DFT results

Calculations on CuPt-ordered In₀.₅Al₀.₅P (R3m) (-2% biaxial strain parallel to (0001)) with SCAN+rVV10 yield a cell volume per atom of 22.0 Å3/atom. With DFT-PBEsol, we obtain for AgSn2Sb3 (Cc) a mean Sb-site bond distance (CN = 4) of 2.795 Å. Calculations on AgGaTe₂ (I4̄2d) (-2.25% uniaxial deformation along [110]) with DFT-PBEsol yield a strain energy Es of 2.502 meV atom⁻¹ and a uniaxial stress (tension positive) of -1.194 GPa. With MACE-MPA-0 (machine-learned potential), we obtain for BiMgO₃ (R3̄) (+1% biaxial strain parallel to (101̄0)) a strain energy Es of 1.910 meV atom⁻¹ and an avg. in-plane stress (+ = tension) of 2.178 GPa. Calculations on 1T-SnSe2 (P-3m1) with HISS+SOC yield an optical absorption threshold at 10 per micron of 2.271 eV, a reflectance at 589 nm of 32.52 %, a refractive index n (λ = 589 nm) of 3.647, a k at 589 nm of 0.151, a refractive index n (λ = 193 nm) of 2.304 and a k at 193 nm of 2.668. Measurements on it find a refractive index of 2.88 (at 589 nm, least principal value). Calculations on Al₄Ge₃P₄Si (Cm) (-2% biaxial strain parallel to (001)) with DFT-PBEsol yield a cell volume per atom of 20.5 Å3/atom. Calculations on Cd₃S₂Te (R3m) with DFT-r2SCAN yield an E_form of -0.70 eV/atom. Calculations on AgK₅O₂Po (P4/mmm) with DFT-PBEsol (remark: without LO-TO splitting) yield a highest-frequency Γ mode without LO–TO splitting of 531 cm⁻¹.